Calculated properties

DFT (r2SCAN) run on InBNSb (space group P3m1) finished: formation energy = 0.07 eV atom⁻¹